Simulation summary

r²SCAN predicts that MgS₂ (Pnnm) has a volume of 19.4 Å³ per atom.
r²SCAN gives CaRuIrSi₂ (I-4m2) a volume of 16.8 Å³ per atom.